Simulation summary

1. Ca2NiSn6 (Amm2): DFT (r2SCAN) distance between the nearest nickel and tin atoms 2.48 Å, Sn–Sn nearest-neighbor distance 2.85 Å, distance between the nearest calcium and tin atoms 3.28 Å
2. Bi3O2(PO4)2 (P-1): DFT (r2SCAN) distance between the nearest phosphorus and oxygen atoms 1.53 Å, distance between the nearest bismuth and oxygen atoms 2.08 Å
3. HfTiRh2 (Fm-3m): DFT (r2SCAN) distance between the nearest hafnium and rhodium atoms 2.75 Å, distance between the nearest titanium and rhodium atoms 2.75 Å
4. Ca2NpO5 (Cmcm): DFT (r2SCAN) distance between the nearest neptunium and oxygen atoms 1.97 Å, distance between the nearest calcium and oxygen atoms 2.27 Å
5. Ag3Ni2RhO6 (C2/m): r2SCAN+U distance between the nearest rhodium and oxygen atoms 2.00 Å, distance between the nearest nickel and oxygen atoms 2.02 Å, distance between the nearest silver and oxygen atoms 2.37 Å
6. Ba4NTe (C2/c): r2SCAN+rVV10 distance between the nearest barium and nitrogen atoms 2.48 Å, distance between the nearest barium and tellurium atoms 3.55 Å
7. NpHBr5 (C2/c): r2SCAN+rVV10 distance between the nearest hydrogen and bromine atoms 1.70 Å, distance between the nearest neptunium and bromine atoms 2.65 Å
8. YScTeS (R3m): DFT (r2SCAN) distance between the nearest scandium and sulfur atoms 2.65 Å, distance between the nearest yttrium and sulfur atoms 2.70 Å, distance between the nearest scandium and tellurium atoms 3.01 Å
9. Y3Pd4Ge4 (Immm): DFT (r2SCAN) distance between the nearest palladium and germanium atoms 2.58 Å, distance between the nearest yttrium and germanium atoms 3.01 Å
10. LiHg2AlS4 (I-4): DFT (r2SCAN) distance between the nearest aluminum and sulfur atoms 2.26 Å, distance between the nearest lithium and sulfur atoms 2.41 Å, distance between the nearest mercury and sulfur atoms 2.56 Å
11. Cs3Rb2PuO6 (C2/m): r2SCAN+U distance between the nearest plutonium and oxygen atoms 2.02 Å, distance between the nearest rubidium and oxygen atoms 2.89 Å, distance between the nearest cesium and oxygen atoms 2.91 Å
12. SrInAl (C2/m): DFT (r2SCAN) Al–Al nearest-neighbor distance 2.70 Å, distance between the nearest indium and aluminum atoms 2.88 Å, distance between the nearest strontium and aluminum atoms 3.36 Å